We ran HSE06@PBE on In₂GaP₂As (Imm2) (+1.5% biaxial strain in the (001) plane) and found that its calculated min. direct gap is 0.743 eV.
When In₂Ga₅P₇ (R3m) (+3% uniaxial strain along [1-100]) is calculated with GGA-PBEsol, the calculated min. direct gap is 0.713 eV.